DFT results

titanium vanadium molybdenum silicide (Ti2VMoSi8) (space group C222, orthorhombic) was studied in PET-OMat-S (machine-learned potential), where its bulk modulus B equals 166 GPa.

A neutral Sb-on-Ga antisite (next to 2 As and 2 Sb) in Ga3As2Sb (space group Cm, monoclinic) (30-atom supercell) was studied in PBEsol0, where its total spin magnetic moment of the cell equals 0.000 μ_B and its maximum atom-resolved spin moment equals 0.000 μ_B.

Within PET-OMAD-S (machine-learned potential), a neutral Si-site vacancy (next to 9 Si, 3 Ti and 2 W) in titanium tungsten silicide (TiWSi4) (space group F222, orthorhombic) (vs. pure elements, 36 atoms/cell) is found to have a ΔEf of 1.70 eV.

lanthanum cobalt silicide (LaCoSi) (space group P4/nmm, tetragonal) was studied in GGA-PBEsol, where its magnetic moment equals 0.10 μB per atom.

Within GGA-PBE, ordered Al0.25Ga0.75As (space group Pm-3m, cubic) is found to have an E_mix (ref. AlAs and GaAs, both Fm-3m) of 5.239 meV atom⁻¹.

Within SevenNet-l3i5+D3(BJ) (machine-learned potential), a neutral N-site vacancy (site 1 of 4) in SnGeSiN4 (space group Cc, monoclinic) (vs. pure elements, 28 atoms/cell) is found to have a ΔEf of 1.74 eV.

A (001) slab of rock salt manganese monoxide (space group Fm-3m, cubic) (6.5 Å thick film) was studied in GGA-PBEsol (remark: not the ground state), where its surface energy equals 0.62 J/m^2.

Within DFT-LDA, copper zinc oxide (CuZnO2) (space group P3m1, trigonal) is found to have a density of states within about 0.4 eV of the Fermi energy of 0.659 states/eV per atom.